When the protonolysis reaction WOCl4(g) + CH3CH2OH(g) → WO(CH3CH2O)Cl3(g) + HCl(g) is calculated with ωB97X-D3(BJ), the ΔS‡ (298 K, 1 bar, singlet path, vs. separated reactants) is -167.7 J/(mol K) and the change in zero-point energy on going from the free reactants to the singlet transition state is -9.1 kJ mol⁻¹.
We ran ωB97X-D3(BJ) on the gas-phase reaction of IrCl3 with HI giving the oxidative-addition product IrHCl3I and found that its ΔS_act at 298 K and 1 bar (triplet PES, separated reactants as reference) is -141.1 J/(mol K) and its ΔZPVE from separated reactants to the transition state on the triplet PES is 1.6 kJ mol⁻¹.
When the gas-phase reaction of Mo(CH2CHCHCH2)2 with Si2H6 giving the oxidative-addition product Mo(CH2CHCHCH2)2(SiH3)2 is calculated with ωB97X-D3(BJ), the ΔS_act at 298 K and 1 bar (triplet PES, separated reactants as reference) is -182.1 J/(mol K) and the ΔZPVE from separated reactants to the transition state on the triplet PES is 6.7 kJ mol⁻¹.
When the gas-phase protolysis WBr5 + H2O2 → W(OOH)Br4 + HBr is calculated with ωB97X-D3(BJ), the activation entropy at 298 K and 1 bar relative to the separated reactants on the doublet surface is -170.9 J/(mol K) and the ZPVE term in the enthalpy barrier for the doublet channel with respect to infinitely separated reactants is -10.3 kJ mol⁻¹.
We ran ωB97X-D3(BJ) on gas-phase MoO2F2 + HN(CH3)2 ⟶ MoO2(N(CH3)2)F + HF and found that its ΔS‡ (298 K, 1 bar, singlet path, vs. separated reactants) is -167.4 J/(mol K) and its change in zero-point energy on going from the free reactants to the singlet transition state is -3.0 kJ mol⁻¹.
When the gas-phase reaction HfCl3(OiPr) → HfHCl3 + Me2CO is calculated with ωB97M-V (remark: not checked against measurements; the saddle lies below the separated products), the Δ‡S (one step, 298 K, 1 bar) is -13 J/(mol K).
We ran ωB97X-D3(BJ) on the vapor-phase conversion of SiF4 and GeH3 into SiF3 and GeH3F by an abstraction mechanism and found that its activation entropy at 298 K and 1 bar relative to the separated reactants on the doublet surface is -129.5 J/(mol K) and its ZPVE term in the enthalpy barrier for the doublet channel with respect to infinitely separated reactants is 5.1 kJ mol⁻¹.
We ran ωB97X-D3(BJ) on the gas-phase reaction of AlH(CH3)2 with HN(CH3)2 giving AlH(N(CH3)2)(CH3) and CH4 and found that its ΔS‡ (298 K, 1 bar, singlet path, vs. separated reactants) is -174.2 J/(mol K) and its change in zero-point energy on going from the free reactants to the singlet transition state is -3.8 kJ mol⁻¹.
When vapor-phase SiF2 insertion into a bond of Sn(CH3)4 producing Sn(SiF2CH3)(CH3)3 is calculated with ωB97X-D3(BJ), the ΔS‡ (298 K, 1 bar, singlet path, vs. separated reactants) is -166.3 J/(mol K) and the change in zero-point energy on going from the free reactants to the singlet transition state is 4.8 kJ mol⁻¹.
When the vapor-phase conversion of AlH(CH3)2 and CF3 into AlH(CH2)(CH3) and CHF3 by an abstraction mechanism is calculated with ωB97X-D3(BJ), the activation entropy at 298 K and 1 bar relative to the separated reactants on the doublet surface is -160.2 J/(mol K) and the ZPVE term in the enthalpy barrier for the doublet channel with respect to infinitely separated reactants is -8.3 kJ mol⁻¹.
When Cu(Me-amd) + O → Cu(CH3NC(CH3)NCH2) + OH in the gas phase (Me-amd: N,N'-dimethylacetamidinate) is calculated with ωB97X-D3(BJ), the ΔS_act at 298 K and 1 bar (triplet PES, separated reactants as reference) is -142.0 J/(mol K) and the ΔZPVE from separated reactants to the transition state on the triplet PES is -8.4 kJ mol⁻¹.
We ran ωB97X-D3(BJ) on the gas-phase protolysis ReF6 + HCOOH → Re(HCOO)F5 + HF and found that its activation entropy at 298 K and 1 bar relative to the separated reactants on the doublet surface is -176.9 J/(mol K) and its ZPVE term in the enthalpy barrier for the doublet channel with respect to infinitely separated reactants is 5.6 kJ mol⁻¹.
We ran ωB97X-D3(BJ) on the gas-phase protolysis Mo(OH)2F4 + H2O → Mo(OH)3F3 + HF and found that its ΔS‡ (298 K, 1 bar, singlet path, vs. separated reactants) is -168.0 J/(mol K) and its change in zero-point energy on going from the free reactants to the singlet transition state is 9.0 kJ mol⁻¹.
We ran ωB97X-D3(BJ) on the protonolysis reaction SiCl3CH3(g) + HCl(g) → SiCl4(g) + CH4(g) and found that its ΔS‡ (298 K, 1 bar, singlet path, vs. separated reactants) is -147.7 J/(mol K) and its change in zero-point energy on going from the free reactants to the singlet transition state is 1.8 kJ mol⁻¹.
When the gas-phase reaction MoCp2 + C6H5OH → MoH(OC6H5)Cp2 (second reactant: a molecular model of a phenolic hydroxyl; surface modeled: an oxidised carbon mask, or a resist) is calculated with ωB97X-D3(BJ), the ΔS‡ (298 K, 1 bar, singlet path, vs. separated reactants) is -197.9 J/(mol K) and the change in zero-point energy on going from the free reactants to the singlet transition state is -2.1 kJ mol⁻¹.
We ran ωB97X-D3(BJ) on the gas-phase protolysis MoH2Cp2 + CH3CH2OH → MoH(CH3CH2O)Cp2 + H2 and found that its ΔS‡ (298 K, 1 bar, singlet path, vs. separated reactants) is -154.3 J/(mol K) and its change in zero-point energy on going from the free reactants to the singlet transition state is -14.0 kJ mol⁻¹.
When the gas-phase protonolysis Ti(CH3CH(CH3)O)4 + HCl → Ti(CH3CH(CH3)O)3Cl + CH3CH(CH3)OH is calculated with ωB97X-D3(BJ), the ΔS‡ (298 K, 1 bar, singlet path, vs. separated reactants) is -154.6 J/(mol K) and the change in zero-point energy on going from the free reactants to the singlet transition state is 3.8 kJ mol⁻¹.
We ran ωB97X-D3(BJ) on the gas-phase oxidative addition MoHCp(CO)2 + CH3CH2I → MoH(C2H5)CpI(CO)2 and found that its ΔS‡ (298 K, 1 bar, singlet path, vs. separated reactants) is -186.3 J/(mol K) and its change in zero-point energy on going from the free reactants to the singlet transition state is 0.9 kJ mol⁻¹.
When the gas-phase protolysis WBr5 + (CH3)2NNH2 → W(CH3N(CH3)NH)Br4 + HBr is calculated with ωB97X-D3(BJ), the activation entropy at 298 K and 1 bar relative to the separated reactants on the doublet surface is -201.9 J/(mol K) and the ZPVE term in the enthalpy barrier for the doublet channel with respect to infinitely separated reactants is -7.6 kJ mol⁻¹.
When the gas-phase abstraction Ir(EtCp)(CO)2 + Cl → Ir(cyclo[C(CH2CH2)CHCHCHCH])(CO)2 + HCl is calculated with ωB97X-D3(BJ), the activation entropy at 298 K and 1 bar relative to the separated reactants on the doublet surface is -120.2 J/(mol K) and the ZPVE term in the enthalpy barrier for the doublet channel with respect to infinitely separated reactants is -19.5 kJ mol⁻¹.
When the gas-phase reaction Al(iPr-amd)Cl2 → Al(CH3)Cl2 + CH3CH(CH3)NC(CH3)NCHCH3 (iPr-amd: N,N'-diisopropylacetamidinate) is calculated with PBE0-D3(BJ) (remark: the same calculation in ωB97M-V missed its lab check on main-group barriers; the saddle lies below the separated products; a bond opens before this saddle, over an unknown barrier), the ΔS‡ at 298 K and 1 bar for one step is -18 J/(mol K).
When the gas-phase reaction MoH2Cp2 + cyclo[NHSiH2NHSiH2] → MoH(cyclo[NSiH2NHSiH2])Cp2 + H2 (second reactant: a molecular model of a silazane ring of two Si; surface modeled: silicon nitride) is calculated with ωB97X-D3(BJ) (remark: a structure keeps a stray imaginary mode), the ΔS‡ (298 K, 1 bar, singlet path, vs. separated reactants) is -167.6 J/(mol K) and the change in zero-point energy on going from the free reactants to the singlet transition state is -7.1 kJ mol⁻¹.
We ran PBE0-D3(BJ) on the gas-phase reaction ZnMe(OEt) → ZnMe(OH) + C2H4 (remark: not checked against measurements) and found that its Δ‡S (one step, 298 K, 1 bar) is 6 J/(mol K).
We ran ωB97X-D3(BJ) on the protonolysis reaction HfCl4(g) + CH3CH2OH(g) → Hf(CH3CH2O)Cl3(g) + HCl(g) and found that its ΔS‡ (298 K, 1 bar, singlet path, vs. separated reactants) is -154.4 J/(mol K) and its change in zero-point energy on going from the free reactants to the singlet transition state is -9.0 kJ mol⁻¹.